DFT results

When N diffusion along the Σ11 (332)[1-10] symmetric tilt grain boundary in bcc Ta is calculated with DFT-PBEsol (remark: the same calculation in r2SCAN missed its lab check), the N interstitial migration barrier along [1-10] is 2.24 eV and the N interstitial migration barrier along [11-3] is 2.00 eV. When nitrogen diffusion along the Σ11 (113)[1-10] symmetric tilt grain boundary in face-centered cubic iridium is calculated with DFT-r2SCAN (remark: this method missed its lab check), the N interstitial migration barrier along [1-10] is 1.25 eV and the N interstitial migration barrier along [33-2] is 1.54 eV.